DFT results

At the rev-vdW-DF2 level, MoO$_2$I$_2$ adsorbed on the Mo(321) surface precovered with 5.4 × 10^14 Al atoms/cm² (1.11 nm² surface supercell) (remark: it may split as it lands) shows a shortest bond from adsorbate Mo to surface Mo of 2.57 angstrom, a smallest bond length between Mo of the adsorbate and Al of the surface of 2.78 angstrom, a smallest bond length between I of the adsorbate and Mo of the surface of 2.82 angstrom, a smallest bond length between O of the adsorbate and Al of the surface of 1.83 angstrom, a smallest bond length between O of the adsorbate and Mo of the surface of 2.40 angstrom and a longest Mo-I bond length in the adsorbate of 2.84 angstrom.
According to rev-vdW-DF2, MoBr2 adsorbed on Mo/N-terminated β-Mo2N(001) has a shortest bond from adsorbate Mo to surface Mo of 2.27 angstrom, a smallest bond length between Br of the adsorbate and Mo of the surface of 2.66 angstrom and a longest Mo-Br bond length in the adsorbate of 2.54 angstrom.